Calculated properties

DFT (r2SCAN) run on YAlGeO5 (Pbam) finished: shear modulus = 107 GPa, Young's modulus (Y) = 273 GPa
DFT (r2SCAN) run on La2HgS4 (C2/m) finished: B0 = 47 GPa
r2SCAN+rVV10 run on ordered Hg0.25Zn0.75Se (P-43m) finished: atomic volume = 24 Å3/atom
r2SCAN+U run on Lu2V2O7 (P-1) finished: E_f = -3.2 eV per atom
hybrid DFT (HSE06) run on BiZrO4 (P-1) finished: calculated smallest direct band-gap energy Eg,dir = 2.26 eV
DFT (r2SCAN) run on Hg3BeTe4 (P-43m) finished: shear modulus = 18 GPa, Young's modulus (Y) = 47 GPa
DFT (r2SCAN) run on HfZr2N4 (Pnma) finished: theoretical density = 8.05 g/cm3, formation energy with respect to competing phases = -7 meV per atom, cohesive energy per atom = 7.11 eV per atom
Boltzmann equation in r2SCAN+rVV10 run on Hg2ZnSe3 (Cc) finished: mean fractional phonon linewidth at room temperature from r²SCAN Boltzmann transport calculations = 8.38 %